crystal, symmetry, case, theory, remark, result
cubic Laves phase TaCo₂, -, "Rh_Co, substitution level 1/16", PBEsol, -, N(E) within ~0.4 eV of E_F 1.383 states/eV per atom; spin polarisation near the Fermi level -11.14 %; total spin magnetic moment of the cell 4.818 Bohr magnetons; max. atomic spin moment m_s 0.355 Bohr magnetons
Cs₂OsCl₅Br, I4mm, "I_Br, substitution level 1/4", r2SCAN, "doubtful: the cells may differ in a second way, such as a distortion that only some of them made, so their differences needn't come from the stated change", N(E) within ~0.4 eV of E_F 0.317 states/eV per atom; spin polarisation near the Fermi level -97.74 %
La4AgAl, P4/mmm, "neutral Ag-on-La antisite (next to 4 Ag, 1 Al and 9 La), 24-atom cell", HSE06, -, N(E) within ~0.4 eV of E_F 0.814 states/eV per atom
Zr2PtGe2, C2/m, -, r2SCAN, -, "N(E) within ~0.4 eV of E_F 0.433 states/eV per atom; Hill shear modulus 68.31 GPa; E_VRH 178.7 GPa; Poisson's ratio ν_H in the Hill approximation 0.308; speed of sound (longitudinal, polycrystalline) 5.075 km s⁻¹; polycrystalline transverse sound velocity 2.672 km s⁻¹"
Ti₁₉MnGe₁₄, P312, -, PBEsol, -, N(E) within ~0.4 eV of E_F 0.709 states/eV per atom; spin polarisation near the Fermi level 2.73 %; max. atomic spin moment m_s 1.734 Bohr magnetons
Hf₂Ti₄In₂C, I4/mmm, -, PBEsol, -, N(E) within ~0.4 eV of E_F 1.028 states/eV per atom
La₅Rh₂Au, Fmmm, "neutral Au_La (site 1 of 3), calculated in a cell of 32 atoms", SOGGA, -, N(E) within ~0.4 eV of E_F 0.979 states/eV per atom
Y₆GaAs₂Se₃, C2/m, -, LDA, -, N(E) within ~0.4 eV of E_F 0.316 states/eV per atom
Mo₆BiSe₈, R3̄, "Br_Se (4-fold site), substitution level 1/16", GFN1-xTB (tight binding), "doubtful: the cells may differ in a second way, such as a distortion that only some of them made, so their differences needn't come from the stated change", N(E) within ~0.4 eV of E_F 0.561 states/eV per atom
V₈Ga₂C₃N₃, P3̄m1, "Ta_V (next to 3 N), 12.5% Ta-doped", r2SCAN, -, N(E) within ~0.4 eV of E_F 0.526 states/eV per atom
W₂MnB₂, P4/mbm, "neutral Bᵢ, calculated in a cell of 30 atoms", PBEsol, "not the ground state; doubtful: the cells may be in different spin or electronic states, so their differences needn't come from the stated change", N(E) within ~0.4 eV of E_F 0.525 states/eV per atom; spin polarisation near the Fermi level 5.30 %; total spin magnetic moment of the cell 5.857 Bohr magnetons
Mg₅InY₈Ga₂, P4/mmm, intermediate pair, LDA, -, N(E) within ~0.4 eV of E_F 0.828 states/eV per atom